Calculated properties

TiCl₄(a) → TiCl₃(a) + Cl(a) on Al-terminated Al₃Ti(110) predosed to a coverage of 17.9 Ti atoms/nm² (lateral cell area: 1.4 nm²) was studied in RPBE//rev-vdW-DF2 (remark: the surface itself rearranges), where its transition-state energy relative to the gas-phase reactant equals -5.04 eV and its transition-state destabilization relative to the clean surface, both energies referenced to the gas (positive = less stable) equals -4.38 eV.